{"compound": "(101) face of alpha-cristobalite SiO₂ carrying 4.9 hydroxyls per square nanometre as single silanols", "system": "C atom (bonded to 2 H, C and Ga; one of 3 alike) of intact adsorbed GaEt3, areal coverage of 0.61 per square nanometer", "method": "PBEsol ΔSCF on r²SCAN+rVV10 geometries", "remark": "its lab check passed, but had no case like this", "BE(C 1s) relative to E_vac of the surface prior to adsorption (single-line experimental calibration) [eV]": 288.93}